At the r2SCAN+SOC level, rhombohedral Mg2Ba2RbF9 (#160) shows a valence-band spin splitting of 2 meV and a conduction band spin-splitting energy of 0.00 meV. According to r2SCAN+SOC, orthorhombic HfMgBa2Se5 (#36) has a valence-band spin splitting of 6 meV, a valence-band spin-splitting constant of 0.15 eV Å and a conduction band spin-splitting energy of 0.00 meV. At the r2SCAN+SOC level, Li2AgBiF6 (R3) shows a valence-band spin splitting of 42 meV, a valence-band spin-splitting constant of 0.14 eV Å, a conduction band spin-splitting energy of 37 meV and a conduction-band spin-splitting constant α of 0.25 eV Å. At the r2SCAN+SOC level, PdGeO4 (C2/m) shows a valence-band spin splitting of 0.00 meV, a valence-band spin-splitting constant of 0.00 eV Å, a conduction band spin-splitting energy of 0.00 meV and a conduction-band spin-splitting constant α of 0.00 eV Å. At the r2SCAN+SOC level, orthorhombic MgSr2Te3 (#62) shows a valence-band spin splitting of 0.00 meV, a valence-band spin-splitting constant of 0.00 eV Å, a conduction band spin-splitting energy of 0.00 meV and a conduction-band spin-splitting constant α of 0.00 eV Å. At the r2SCAN+SOC level, tetragonal lanthanum sulfide chloride (LaSCl) (#129) shows a valence-band spin splitting of 0.00 meV, a valence-band spin-splitting constant of 0.00 eV Å, a conduction band spin-splitting energy of 0.00 meV and a conduction-band spin-splitting constant α of 0.00 eV Å. According to r2SCAN+SOC, triclinic Hg2CdO6S (#2) has a valence-band spin splitting of 0.00 meV, a valence-band spin-splitting constant of 0.00 eV Å, a conduction band spin-splitting energy of 0.00 meV and a conduction-band spin-splitting constant α of 0.00 eV Å. According to r2SCAN+SOC, monoclinic VCaCsS4 (#11) has a valence-band spin splitting of 0.00 meV, a valence-band spin-splitting constant of 0.00 eV Å, a conduction band spin-splitting energy of 0.00 meV and a conduction-band spin-splitting constant α of 0.00 eV Å. According to r2SCAN+SOC, BaCdSiSe4 (Ama2) has a valence-band spin splitting of 0.00 meV, a valence-band spin-splitting constant of 0.08 eV Å, a conduction band spin-splitting energy of 0.00 meV and a conduction-band spin-splitting constant α of 0.07 eV Å. At the r2SCAN+SOC level, tetragonal CsBr2F (#123) shows a valence-band spin splitting of 0.00 meV, a valence-band spin-splitting constant of 0.00 eV Å, a conduction band spin-splitting energy of 0.00 meV and a conduction-band spin-splitting constant α of 0.00 eV Å. At the r2SCAN+SOC level, monoclinic CuBaRbCl4 (#11) shows a valence-band spin splitting of 0.00 meV, a valence-band spin-splitting constant of 0.00 eV Å, a conduction band spin-splitting energy of 0.00 meV and a conduction-band spin-splitting constant α of 0.00 eV Å. According to r2SCAN+SOC, orthorhombic RuLi2NaH5 (#71) has a valence-band spin splitting of 0.00 meV, a valence-band spin-splitting constant of 0.00 eV Å, a conduction band spin-splitting energy of 0.00 meV and a conduction-band spin-splitting constant α of 0.00 eV Å. At the r2SCAN+SOC level, monoclinic Ba2AsP (#8) shows a valence-band spin splitting of 0.00 meV, a valence-band spin-splitting constant of 0.06 eV Å and a conduction band spin-splitting energy of 1 meV. According to r2SCAN+SOC, GePS (Pnna) has a valence-band spin splitting of 0.00 meV, a valence-band spin-splitting constant of 0.00 eV Å, a conduction band spin-splitting energy of 0.00 meV and a conduction-band spin-splitting constant α of 0.00 eV Å. At the r2SCAN+SOC level, monoclinic InNaK2Cl6 (#14) shows a valence-band spin splitting of 0.00 meV, a valence-band spin-splitting constant of 0.00 eV Å, a conduction band spin-splitting energy of 0.00 meV and a conduction-band spin-splitting constant α of 0.00 eV Å. At the r2SCAN+SOC level, cubic LaLiFr2I6 (#225) shows a valence-band spin splitting of 0.00 meV, a valence-band spin-splitting constant of 0.00 eV Å, a conduction band spin-splitting energy of 0.00 meV and a conduction-band spin-splitting constant α of 0.00 eV Å.